Simulation summary

## vanadium on Mo's site in free-standing monolayer 2H-MoTe2
r2SCAN+rVV10 results
remark: a lower bound, as the guest's own compounds aren't counted; not checked against measurements
formation energy when neutral (Mo-rich, with V from bcc V): 0.06 eV
formation energy when neutral (Te-rich, with V from bcc V): -0.60 eV

## rutile TiO2 with 1 Sr for Ti and 2 interstitial H in 16 formula units, lowest arrangement found, stress-free, space group P1, the ideal rutile cell's axes a ≤ b, single domain at 0 K and fixed strain
r2SCAN+rVV10 with PBEsol's Born charges and ε∞ results
remark: this method missed its lab check; the rutile cell can't hold a distortion that may lower it; undoped rutile TiO2 comes out much too soft
mean static permittivity: 119
static permittivity along a: 110
static permittivity along b: 96.1
static permittivity along c: 150

## amorphous In-Ga-Zn oxide (In:Ga:Zn = 2:1:1), O atom (bonded to 2 In and 1 Ga; 3.39 Å from the defect) at an O vacancy (charge 0; the missing O was bonded to 3 In and 1 Ga; nearest metals In at 1.8 Å, Ga at 1.9 Å, In at 2.6 Å, In at 3.4 Å and In at 3.6 Å)
r²SCAN results
remark: such values missed their lab check; a learned potential made the glass
quadrupole coupling C_Q of ¹⁷O: 4.65 MHz
field-gradient asymmetry η: 0.56

## In and La co-doped wurtzite AlN (4.17% and 4.17% of cation sites, respectively), fully relaxed, single Al44In2La2N48 SQS
r2SCAN+rVV10 results
effective coordination number of Al: 4.0
mean bond length of Al: 1.899 Å
effective coordination number of In: 4.0
mean bond length of In: 2.115 Å
effective coordination number of La: 4.1
mean bond length of La: 2.299 Å

## amorphous Al2O3 with 7.2 OH per nm², reaction O-H* + MoO2Cl2 → O-MoO2Cl* + HCl at a full inhibitor layer of 2,2,6,6-tetramethyl-3,5-heptanedione (enol) (bound by Hthd + OH* → C11H19O2* + H2O; 1.8 per nm²), less one molecule per cell,, 1.11 nm² cell, gas at 10 Pa
transition-state theory on r2SCAN+rVV10 results
remark: not checked against measurements; one patch of a glass that a learned potential made; the slab has a lower form; with estimated vibrations
Arrhenius activation energy of the reaction from the adsorbed state (400 °C): 0.67 eV
log10 of the prefactor of the reaction from the adsorbed state in s⁻¹ (400 °C): 13.2
log10 of the rate constant of the reaction from the adsorbed state in s⁻¹ (400 °C): 8.2
log10 of the reverse rate constant in s⁻¹ (400 °C): 10.6
Arrhenius activation energy of desorption of the gaseous product (400 °C): 0.42 eV
log10 of the prefactor of desorption of the gaseous product in s⁻¹ (400 °C): 15.4

## gaseous GaMe2(OMe), name: methoxodimethylgallium
binary-encounter-Bethe (BEB) theory on Hartree-Fock orbitals with an ωB97M-V threshold results
remark: not checked against measurements
total electron-impact ionization cross section at 70 eV: 13.0 Å²
total electron-impact ionization cross section at 100 eV: 12.9 Å²
total electron-impact ionization cross section at 200 eV: 10.6 Å²
total electron-impact ionization cross section at 500 eV: 6.46 Å²
total electron-impact ionization cross section at 1000 eV: 4.02 Å²

## dried a-SiO2 with strained, exposed Si sites and 1.4 free OH/nm², BCl3 adsorbed, 1.45 nm² periodic slab model
r2SCAN+rVV10 results
remark: one patch of a glass that a learned potential made; the slab has a lower form
shortest distance from the molecule's B to the surface's O: 1.61 Å
shortest distance from the molecule's Cl to the surface's H: 2.48 Å
elongation of the molecule's most stretched B-Cl bond on adsorption: 6 %
net Bader charge of the adsorbed molecule: -0.03 e

## gas-phase dissociation AlCl2(OEt) → AlCl(OEt) + Cl
CCSD(T)//ωB97X-D3(BJ) results
remark: not checked against measurements
bond dissociation energy at 0 K: 5.04 eV